Relaxed structures from a DFT study of interstitial Cu at the Cd core of the Frank partial of interstitial type in CdTe (F-43m)

They can include metastable forms and reference structures, such as a clean host or a free molecule. Learned potentials proposed many of the starting structures, and made any amorphous part.

The defect in the dipole's cell (Cd312CuTe312, charge +2, net moment 1 μB), relaxed in r2SCAN:
625
Lattice="24.1519 -24.6526 0.0031 23.9229 24.6526 -0.1369 0 0 18.5481" pbc="T T T"
Cd 38.879 -4.89 -0.092
Te 30.825 -0.562 -0.067
Cd 41.734 2.273 -0.078
Te 25.324 3.314 -0.065
Te 33.572 3.31 -0.089
Cd 28.042 4.23 -0.085
Te 41.423 5.063 -0.118
Cd 35.754 5.208 -0.062
Te 19.875 7.146 -0.061
Te 28.074 7.084 -0.092
Cd 22.6 8.012 -0.075
Te 35.951 8.016 -0.113
Cd 38.51 9.335 -0.128
Te 22.684 10.865 -0.086
Te 30.783 10.967 -0.111
Te 14.643 11.65 -0.057
Cd 25.378 11.79 -0.098
Cd 17.417 12.208 -0.068
Cd 33.317 12.309 -0.122
Te 25.423 14.633 -0.107
Te 17.379 15.049 -0.083
Cd 28.087 15.621 -0.114
Cd 20.136 15.708 -0.098
Te 28.08 18.459 -0.123
Cd 25.459 -22.232 -0.009
Te 25.293 -19.41 -0.013
Cd 20.115 -18.506 -0.002
Cd 27.934 -18.439 -0.018
Te 20.026 -15.703 -0.005
Te 27.935 -15.621 -0.019
Cd 30.626 -14.773 -0.018
Cd 22.662 -14.653 -0.016
Te 14.686 -12.491 0.021
Te 30.635 -11.954 -0.026
Te 22.646 -11.824 -0.016
Cd 33.402 -11.368 -0.03
Cd 17.26 -11.236 -0.001
Cd 25.315 -10.853 -0.026
Te 9.518 -9.503 0.015
Te 33.357 -8.508 -0.039
Te 17.36 -8.396 0
Cd 12.053 -8.158 0.039
Te 25.342 -8.012 -0.031
Cd 36.128 -7.983 -0.047
Cd 19.938 -7.155 -0.019
Cd 28.042 -7.122 -0.038
Cd 6.768 -5.108 0.027
Te 36.061 -5.086 -0.031
Te 19.964 -4.296 -0.02
Te 28.095 -4.269 -0.046
Cd 30.826 -3.457 -0.047
Cd 22.635 -3.302 -0.033
Te 6.714 -2.289 0.011
Cd 4.054 -1.399 0
Te 22.62 -0.445 -0.043
Cd 17.055 0.319 -0.029
Cd 33.504 0.326 0.008
Cd 25.334 0.463 -0.048
Te 17.026 3.333 0.018
Cd 19.751 4.262 -0.039
Te 11.868 8.56 0.025
Cd 14.706 8.774 -0.034
Te 12.226 -5.333 0.063
Cd 11.833 5.801 0.298
Cd 37.794 2.009 0.931
Te 8.082 1.553 2.016
Cd 40.485 -1.342 2.078
Cd 13.669 -1.026 2.101
Te 37.372 4.483 2.144
Cd 39.926 5.789 2.147
Cd 42.981 -5.163 2.205
Te 16.006 -4.675 2.245
Cd 34.948 -3.681 2.234
Te 43.076 -2.343 2.174
Cd 8.059 -1.244 2.24
Te 35.136 -0.726 2.188
Te 40.283 1.421 2.17
Cd 5.382 2.388 2.189
Cd 45.542 2.4 2.187
Te 29.451 3.298 2.241
Te 12.872 4.113 2.237
Cd 32.134 4.294 2.207
Te 23.977 7.081 2.243
Te 32.122 7.183 2.218
Cd 26.682 8.015 2.222
Cd 34.564 8.705 2.247
Te 26.741 10.863 2.219
Te 18.648 11.091 2.248
Te 34.695 11.538 2.222
Cd 21.382 11.86 2.236
Cd 29.407 11.882 2.205
Te 21.416 14.7 2.22
Te 29.464 14.735 2.201
Cd 24.111 15.596 2.213
Cd 32.047 15.954 2.194
Cd 16.088 16.053 2.243
Te 24.108 18.431 2.2
Cd 26.766 19.405 2.196
Cd 24.134 23.217 2.178
Te 24.231 -23.265 2.302
Te 21.403 -19.444 2.322
Cd 24.034 -18.417 2.311
Te 16.013 -16.059 2.317
Te 31.935 -15.755 2.288
Te 23.98 -15.594 2.306
Cd 18.621 -14.895 2.312
Cd 26.639 -14.627 2.295
Te 34.697 -12.355 2.311
Te 18.658 -12.067 2.311
Te 26.652 -11.797 2.294
Cd 21.272 -10.923 2.299
Cd 29.352 -10.921 2.288
Te 37.436 -9.052 2.263
Te 21.312 -8.078 2.295
Te 29.39 -8.08 2.279
Cd 15.946 -7.53 2.29
Cd 32.14 -7.341 2.269
Cd 23.98 -7.082 2.287
Te 8.227 -5.869 2.318
Te 40.213 -5.765 2.251
Te 32.192 -4.456 2.259
Te 24.026 -4.232 2.278
Cd 18.56 -3.39 2.3
Cd 26.726 -3.32 2.272
Te 2.842 -2.411 2.335
Te 18.509 -0.505 2.294
Te 26.752 -0.464 2.266
Cd 29.463 0.438 2.264
Cd 21.208 0.479 2.272
Te 21.174 3.341 2.277
Cd 23.91 4.23 2.257
Cd 15.658 4.595 2.262
Te 5.056 5.201 2.282
Cd 7.704 6.089 2.285
Te 15.851 7.516 2.273
Cd 18.602 8.228 2.258
Cd 13.351 12.726 2.263
Cd 13.296 -11.741 2.356
Te 13.43 -8.907 2.376
Cd 10.799 -4.599 2.375
Cd 10.548 9.47 2.376
Te 10.874 -1.761 2.467
Cd 33.599 0.4 4.446
Cd 11.789 5.47 4.447
Te 36.069 -5.048 4.537
Te 39.088 -2.005 4.484
Cd 44.38 -1.405 4.489
Te 4.024 1.433 4.497
Te 44.231 1.402 4.47
Cd 8.977 2.359 4.545
Cd 41.602 2.378 4.48
Te 33.547 3.314 4.544
Cd 35.895 4.949 4.537
Te 41.357 5.141 4.492
Te 28.056 7.089 4.549
Te 36.012 7.822 4.505
Cd 30.724 8.109 4.535
Cd 38.507 9.271 4.51
Te 30.772 10.977 4.531
Cd 25.386 11.792 4.54
Cd 33.29 12.346 4.53
Te 25.435 14.636 4.529
Cd 28.1 15.63 4.521
Cd 20.124 15.689 4.538
Te 20.128 18.515 4.514
Te 28.111 18.472 4.505
Cd 22.814 19.413 4.515
Te 22.845 22.246 4.491
Cd 25.538 -22.242 4.571
Te 25.309 -19.42 4.621
Cd 20.086 -18.507 4.632
Cd 27.949 -18.444 4.605
Te 20.015 -15.702 4.632
Te 27.935 -15.624 4.605
Cd 30.621 -14.767 4.586
Cd 22.651 -14.647 4.621
Te 30.639 -11.946 4.602
Te 22.64 -11.818 4.62
Cd 33.398 -11.317 4.623
Cd 17.259 -11.23 4.622
Cd 25.312 -10.849 4.611
Te 33.364 -8.467 4.595
Te 17.344 -8.386 4.605
Te 25.346 -8.008 4.605
Cd 36.141 -7.953 4.568
Cd 19.934 -7.174 4.614
Cd 28.047 -7.114 4.595
Cd 6.802 -5.083 4.616
Cd 38.881 -4.835 4.592
Te 19.975 -4.313 4.598
Te 28.109 -4.258 4.588
Cd 14.69 -3.927 4.636
Cd 30.843 -3.451 4.567
Cd 22.643 -3.305 4.594
Te 6.833 -2.252 4.582
Cd 4.151 -1.386 4.626
Te 30.911 -0.554 4.556
Te 22.633 -0.448 4.582
Cd 17.105 0.416 4.619
Cd 25.346 0.461 4.583
Te 25.323 3.313 4.576
Te 16.981 3.373 4.58
Cd 28.034 4.239 4.556
Cd 19.734 4.264 4.587
Te 8.982 5.165 4.608
Te 19.876 7.149 4.579
Cd 22.604 8.012 4.565
Te 11.851 8.316 4.627
Cd 14.657 8.738 4.576
Te 22.691 10.866 4.553
Te 14.608 11.609 4.584
Cd 17.385 12.168 4.564
Te 17.371 15.011 4.556
Te 14.708 -12.546 4.652
Te 9.504 -9.475 4.665
Cd 12.029 -8.108 4.69
Te 14.587 -1.07 4.688
Te 12.138 -5.277 4.762
Te 11.721 1.763 4.942
Cd 11.551 -1.096 5.093
Cd 37.188 -0.276 5.55
Te 43.173 -2.379 6.84
Cd 40.585 -1.427 6.822
Te 7.686 1.393 6.812
Cd 45.56 2.382 6.755
Cd 34.585 8.67 6.79
Te 34.702 11.509 6.824
Te 29.456 14.733 6.844
Cd 24.111 15.596 6.844
Cd 32.029 15.97 6.846
Te 24.118 18.433 6.827
Cd 26.781 19.412 6.819
Cd 24.141 23.235 6.797
Te 24.275 -23.244 6.896
Te 21.383 -19.46 6.945
Te 29.216 -19.403 6.934
Cd 24.013 -18.433 6.93
Te 31.919 -15.71 6.918
Te 23.974 -15.609 6.933
Cd 18.62 -14.874 6.947
Cd 26.638 -14.654 6.928
Te 34.701 -12.395 6.918
Te 18.651 -12.047 6.947
Te 26.634 -11.822 6.927
Cd 29.333 -10.964 6.923
Cd 21.271 -10.918 6.939
Te 37.426 -9.042 6.89
Te 21.311 -8.072 6.934
Te 29.35 -8.123 6.917
Cd 32.093 -7.405 6.918
Cd 23.981 -7.076 6.922
Te 40.239 -5.793 6.879
Cd 43.01 -5.191 6.85
Te 16.091 -4.747 6.935
Te 32.106 -4.53 6.903
Te 24.025 -4.224 6.915
Cd 34.893 -3.99 6.906
Cd 18.604 -3.377 6.915
Cd 26.728 -3.315 6.905
Te 2.856 -2.4 6.925
Te 18.549 -0.499 6.914
Te 26.772 -0.459 6.895
Cd 29.494 0.443 6.868
Cd 21.233 0.485 6.897
Te 40.486 1.375 6.851
Cd 5.085 2.441 6.896
Te 21.168 3.346 6.905
Te 29.444 3.298 6.879
Cd 23.904 4.232 6.893
Cd 32.118 4.292 6.861
Te 37.392 4.555 6.914
Cd 39.98 5.797 6.855
Cd 7.725 6.15 6.916
Te 23.979 7.082 6.884
Te 32.124 7.178 6.852
Te 15.827 7.501 6.909
Cd 26.683 8.015 6.875
Cd 18.597 8.226 6.896
Cd 10.552 9.409 6.916
Te 26.738 10.862 6.861
Te 18.64 11.088 6.887
Cd 21.377 11.859 6.869
Cd 29.403 11.881 6.853
Cd 13.343 12.736 6.9
Te 21.415 14.701 6.859
Cd 16.083 16.026 6.875
Te 16.019 -16.051 6.977
Cd 13.299 -11.767 6.96
Te 13.443 -8.936 6.979
Cd 15.974 -7.597 6.95
Te 8.166 -5.855 6.969
Cd 8.08 -1.42 6.967
Te 34.744 -0.998 6.954
Cd 15.916 4.547 6.97
Cd 10.693 -4.521 7.095
Te 12.989 4.728 7.101
Cd 37.755 1.856 7.419
Te 10.755 -1.752 7.611
Te 12.028 2.145 7.648
Te 14.537 -0.904 8.823
Cd 9.23 2.52 8.815
Te 38.992 -2.052 9.084
Cd 36.779 -0.265 9.132
Te 44.382 1.383 9.119
Te 28.078 18.459 9.15
Te 22.895 22.24 9.133
Te 30.633 -11.957 9.244
Cd 33.401 -11.373 9.241
Cd 25.312 -10.855 9.245
Te 33.357 -8.513 9.226
Te 25.339 -8.014 9.24
Cd 36.133 -8 9.225
Cd 28.039 -7.123 9.237
Te 36.073 -5.104 9.246
Cd 38.892 -4.872 9.197
Te 28.095 -4.268 9.226
Cd 14.664 -3.747 9.161
Cd 30.828 -3.467 9.231
Cd 22.637 -3.302 9.234
Cd 44.426 -1.425 9.177
Te 30.834 -0.565 9.223
Te 22.624 -0.445 9.223
Cd 17.055 0.318 9.242
Cd 25.34 0.463 9.207
Te 3.933 1.421 9.239
Cd 41.759 2.275 9.2
Te 25.325 3.314 9.211
Te 33.56 3.339 9.183
Cd 28.041 4.232 9.212
Cd 19.751 4.262 9.234
Te 41.396 5.058 9.164
Cd 35.794 5.179 9.185
Te 9.064 5.26 9.225
Te 19.875 7.146 9.213
Te 28.072 7.084 9.191
Cd 22.599 8.013 9.2
Te 35.97 7.989 9.157
Cd 30.749 8.1 9.189
Cd 14.705 8.774 9.239
Cd 38.521 9.329 9.159
Te 22.683 10.865 9.189
Te 30.782 10.968 9.168
Te 14.642 11.649 9.213
Cd 25.377 11.791 9.178
Cd 17.417 12.204 9.21
Cd 33.315 12.309 9.153
Te 25.422 14.633 9.166
Te 17.382 15.044 9.204
Cd 28.085 15.621 9.16
Cd 20.139 15.702 9.182
Te 20.144 18.527 9.177
Cd 22.837 19.409 9.152
Cd 25.456 -22.233 9.255
Te 25.29 -19.411 9.252
Cd 20.093 -18.512 9.27
Cd 27.931 -18.441 9.251
Te 20.019 -15.708 9.259
Te 27.933 -15.623 9.252
Cd 30.624 -14.776 9.254
Cd 22.656 -14.658 9.253
Te 14.689 -12.498 9.299
Te 22.643 -11.828 9.252
Cd 17.262 -11.239 9.276
Te 9.517 -9.503 9.284
Te 17.362 -8.399 9.273
Cd 12.053 -8.159 9.302
Cd 19.939 -7.156 9.252
Te 12.225 -5.334 9.331
Cd 6.766 -5.106 9.3
Te 19.965 -4.297 9.25
Te 6.712 -2.288 9.285
Cd 4.052 -1.399 9.275
Te 17.026 3.333 9.292
Te 11.867 8.559 9.298
Cd 33.473 0.424 9.377
Cd 11.832 5.801 9.573
Cd 37.829 2.043 10.363
Te 8.081 1.553 11.289
Cd 40.424 -1.383 11.424
Cd 13.671 -1.024 11.372
Te 37.437 -9.061 11.538
Cd 32.128 -7.381 11.541
Te 40.214 -5.754 11.539
Cd 42.987 -5.154 11.486
Te 16.005 -4.67 11.515
Te 32.163 -4.498 11.535
Te 24.017 -4.236 11.549
Cd 34.926 -3.783 11.534
Cd 26.717 -3.328 11.543
Te 43.047 -2.335 11.456
Cd 8.061 -1.244 11.513
Te 35.054 -0.812 11.55
Te 26.726 -0.472 11.534
Cd 29.428 0.433 11.533
Cd 21.209 0.479 11.538
Te 40.347 1.41 11.469
Cd 5.379 2.387 11.46
Cd 45.56 2.406 11.463
Te 29.466 3.292 11.528
Te 12.871 4.112 11.511
Cd 23.909 4.228 11.533
Cd 32.161 4.284 11.51
Cd 15.657 4.594 11.535
Cd 39.958 5.792 11.464
Te 23.975 7.08 11.518
Te 32.145 7.171 11.508
Te 15.849 7.515 11.546
Cd 26.678 8.017 11.503
Cd 18.6 8.225 11.533
Cd 34.593 8.693 11.512
Te 26.74 10.864 11.494
Te 18.648 11.088 11.525
Te 34.696 11.538 11.489
Cd 21.382 11.859 11.512
Cd 29.406 11.885 11.484
Cd 13.351 12.719 11.536
Te 21.418 14.698 11.501
Te 29.465 14.738 11.475
Cd 24.113 15.594 11.489
Cd 32.049 15.955 11.465
Cd 16.084 16.062 11.524
Te 24.113 18.428 11.477
Cd 26.77 19.404 11.472
Cd 24.143 23.216 11.466
Te 24.245 -23.265 11.575
Te 21.406 -19.441 11.586
Cd 24.038 -18.418 11.578
Te 16.027 -16.055 11.603
Te 31.932 -15.757 11.56
Te 23.977 -15.596 11.575
Cd 18.632 -14.896 11.582
Cd 26.637 -14.634 11.565
Te 34.696 -12.358 11.584
Te 18.666 -12.066 11.585
Te 26.643 -11.805 11.565
Cd 13.286 -11.73 11.621
Cd 21.277 -10.924 11.57
Cd 29.345 -10.938 11.56
Te 13.427 -8.896 11.642
Te 21.31 -8.079 11.568
Te 29.375 -8.099 11.552
Cd 15.944 -7.525 11.558
Cd 23.977 -7.086 11.559
Te 8.228 -5.868 11.589
Cd 10.801 -4.598 11.644
Cd 18.56 -3.388 11.57
Te 2.85 -2.412 11.614
Te 18.509 -0.503 11.564
Te 21.174 3.341 11.55
Te 37.317 4.564 11.553
Te 5.053 5.199 11.552
Cd 7.701 6.087 11.557
Cd 10.546 9.467 11.649
Te 10.876 -1.76 11.738
Cd 11.787 5.468 13.72
Cd 25.543 -22.241 13.848
Cd 36.135 -7.983 13.848
Te 36.054 -5.088 13.836
Cd 38.853 -4.787 13.848
Te 38.927 -1.938 13.765
Cd 44.372 -1.416 13.765
Te 30.766 -0.66 13.842
Cd 33.38 0.35 13.847
Te 4.029 1.433 13.773
Te 44.274 1.396 13.751
Cd 8.973 2.358 13.819
Cd 41.656 2.372 13.771
Te 33.541 3.185 13.825
Te 25.325 3.314 13.85
Cd 28.039 4.237 13.837
Te 41.402 5.135 13.779
Cu 36.708 5.522 13.839
Te 28.061 7.088 13.822
Cd 22.602 8.011 13.84
Te 36.095 7.953 13.774
Cd 30.732 8.105 13.813
Cd 38.543 9.382 13.785
Te 22.691 10.864 13.828
Te 30.776 10.974 13.804
Cd 25.386 11.793 13.815
Cd 17.383 12.169 13.839
Cd 33.292 12.349 13.797
Te 25.438 14.637 13.804
Te 17.371 15.012 13.83
Cd 28.103 15.632 13.796
Cd 20.123 15.694 13.814
Te 20.128 18.521 13.796
Te 28.116 18.472 13.781
Cd 22.817 19.41 13.792
Te 22.84 22.243 13.769
Te 25.31 -19.42 13.891
Cd 20.124 -18.494 13.908
Cd 27.951 -18.447 13.878
Te 20.023 -15.694 13.909
Te 27.932 -15.628 13.878
Cd 30.618 -14.776 13.86
Cd 22.659 -14.648 13.896
Te 14.726 -12.462 13.925
Te 30.632 -11.955 13.876
Te 22.638 -11.821 13.894
Cd 33.392 -11.333 13.898
Cd 17.29 -11.195 13.895
Cd 25.309 -10.862 13.886
Te 9.505 -9.471 13.935
Te 33.356 -8.485 13.871
Te 17.348 -8.358 13.878
Te 25.328 -8.024 13.88
Cd 19.941 -7.162 13.888
Cd 28.028 -7.149 13.873
Cd 6.808 -5.085 13.891
Te 19.973 -4.305 13.872
Te 28.063 -4.299 13.865
Cd 14.691 -3.923 13.909
Cd 30.801 -3.549 13.859
Cd 22.641 -3.303 13.868
Te 6.841 -2.253 13.858
Cd 4.16 -1.386 13.904
Te 22.621 -0.447 13.854
Cd 17.107 0.416 13.892
Cd 25.33 0.463 13.856
Cd 36.444 2.813 13.893
Te 16.98 3.373 13.854
Cd 19.733 4.262 13.861
Te 8.979 5.164 13.882
Te 19.875 7.147 13.853
Te 11.849 8.315 13.902
Cd 14.655 8.737 13.851
Te 14.606 11.607 13.861
Cd 12.029 -8.102 13.961
Te 12.138 -5.271 14.034
Te 14.588 -1.066 13.959
Cd 36.981 0.102 14.063
Te 11.717 1.762 14.216
Cd 11.55 -1.097 14.365
Cd 45.575 2.384 16.047
Te 40.224 -5.773 16.126
Cd 42.997 -5.168 16.119
Te 43.101 -2.354 16.094
Cd 40.49 -1.414 16.055
Te 7.686 1.393 16.089
Te 40.476 1.39 16.108
Te 29.463 3.293 16.145
Cd 32.163 4.266 16.149
Te 37.37 4.727 16.136
Cd 40.04 5.839 16.125
Te 32.149 7.159 16.109
Cd 26.682 8.015 16.145
Cd 34.601 8.673 16.051
Te 26.74 10.863 16.134
Te 34.699 11.522 16.095
Cd 21.377 11.859 16.143
Cd 29.406 11.884 16.123
Te 21.416 14.702 16.132
Te 29.459 14.735 16.118
Cd 24.113 15.596 16.118
Cd 16.078 16.044 16.138
Cd 32.035 15.968 16.121
Te 24.122 18.432 16.103
Cd 26.784 19.411 16.094
Cd 24.144 23.235 16.068
Te 24.287 -23.244 16.177
Te 21.403 -19.458 16.223
Te 29.214 -19.402 16.21
Cd 24.031 -18.429 16.208
Te 16.038 -16.014 16.247
Te 31.918 -15.711 16.194
Te 23.978 -15.607 16.211
Cd 18.641 -14.859 16.23
Cd 26.642 -14.654 16.204
Te 34.7 -12.397 16.195
Te 18.662 -12.034 16.223
Te 26.634 -11.824 16.204
Cd 13.288 -11.749 16.238
Cd 29.335 -10.967 16.199
Cd 21.281 -10.912 16.218
Te 37.425 -9.046 16.174
Te 21.309 -8.068 16.21
Te 29.352 -8.128 16.193
Cd 15.972 -7.589 16.227
Cd 32.097 -7.408 16.197
Cd 23.979 -7.078 16.2
Te 8.17 -5.857 16.245
Te 16.089 -4.74 16.211
Te 32.116 -4.54 16.188
Te 24.014 -4.228 16.193
Cd 34.896 -3.928 16.181
Cd 18.604 -3.374 16.192
Cd 26.717 -3.323 16.187
Te 2.859 -2.401 16.198
Cd 8.084 -1.42 16.244
Te 34.854 -0.979 16.151
Te 18.547 -0.496 16.19
Te 26.732 -0.468 16.176
Cd 29.442 0.437 16.158
Cd 21.232 0.485 16.176
Cd 5.086 2.441 16.174
Te 21.167 3.346 16.179
Cd 23.902 4.231 16.166
Cd 15.916 4.546 16.244
Cd 7.724 6.149 16.191
Te 23.979 7.081 16.157
Te 15.827 7.501 16.184
Cd 18.596 8.226 16.171
Cd 10.551 9.408 16.191
Te 18.64 11.087 16.16
Cd 13.343 12.734 16.179
Te 13.438 -8.919 16.258
Cd 10.697 -4.522 16.372
Te 12.988 4.727 16.375
Cd 37.764 1.951 16.512
Te 10.76 -1.752 16.885
Te 12.028 2.143 16.921
Te 14.537 -0.903 18.102
Cd 9.232 2.52 18.089
Cd 36.833 -0.256 18.166
Cd 14.665 -3.747 18.441
Te 38.996 -2.068 18.361
Cd 44.408 -1.426 18.413
Te 44.362 1.384 18.391
Cd 30.752 8.099 18.426
Te 20.138 18.533 18.437
Cd 22.833 19.411 18.421
Te 22.88 22.242 18.393
Te 3.935 1.421 18.518
Te 9.064 5.26 18.5
